compound & symmetry & system & method & lowest zone-centre optic mode frequency (negative when imaginary) [cm⁻¹] \\
\hline
LaScSn & I4/mmm & - & PET-OMAD-S (machine-learned potential) & 56.34 \\
GaAlNSb & R3m & - & LDA & 51.17 \\
SrHfH6 & C2/m & - & PET-MAD-S 1.6 (machine-learned potential) & -547.2 \\
SnSiC2 & P-4m2 & +3% biaxial strain in the (110) plane, other dimensions held & MACE-MPA-0 (machine-learned potential) & 199.1 \\
ordered Ga$_{0.5}$Al$_{0.5}$P & R3m & - & PBE & 93.76 \\
t-ZrO$_2$ & - & -3.6% biaxial strain in the (001) plane, other dimensions held & CHGNet 0.3.0 (machine-learned potential) & 102.1 \\
In2B3N4P & Imm2 & - & PET-OMat-S+D3(BJ) (machine-learned potential) & 58.84 \\
CoNiSi4 & P4/mmm & +1% uniaxial strain along [001] & PBE & 175.6 \\
ordered Hf$_{0.25}$Zr$_{0.75}$O$_2$ & Cm & - & MACE-MPA-0+D3(BJ) (machine-learned potential) & 79.36 \\
BN & - & two-dimensional (2D) nanosheet & MS2 & 811.2 \\
LaOBiS2 & P4/nmm & - & PET-MAD-S 1.6+D3(BJ) (machine-learned potential) & 20.85 \\
hcp Rh & P6$_3$/mmc & - & r²SCAN & 152.5 \\
Sb$_2$Te$_3$ & R-3m & -1% biaxial strain in the (0001) plane & PET-MAD-S 1.6+D3(BJ) (machine-learned potential) & 54.42 \\
hexagonal-diamond Ge & - & -2.25% uniaxial strain along [11-20], other dimensions held & PBEsol & 46.49 \\
Pb$_2$Cd$_2$SnSe$_5$ & R3m & - & PET-OMAD-S (machine-learned potential) & 31.96 \\
Sb2S3 & R-3m & - & vdW-DF2 & 48.06 \\
LuCoNiO$_4$ & R3m & - & PET-OMat-S (machine-learned potential) & 88.92 \\
Pd$_3$Ru & Pm-3m & - & PBEsol & 163.6 \\
1T-NbTe$_2$ & P-3m1 & +3% biaxial strain in the (0001) plane, other dimensions held & PBE+D3(BJ) & 109.2 \\
ordered Ge$_{0.25}$Si$_{0.75}$ & P3m1 & -0.8% uniaxial strain along [0001] & GFN1-xTB (tight binding) & 74.45 \\
Hf2Si2SeS & P4mm & +1.5% uniaxial strain along [001], other dimensions held & PBE & 91.99 \\
ordered CdSe$_{0.25}$Te$_{0.75}$ & P3m1 & - & MACE-MPA-0 (machine-learned potential) & 22.74 \\
AgAlSSe & R3m & +1.5% biaxial strain in the (0001) plane & PET-OMAD-S+D3(BJ) (machine-learned potential) & 47.53 \\
RuNiSi$_2$ & P2$_1$ & -3% uniaxial strain along [001], other dimensions held & PBEsol & 149.7 \\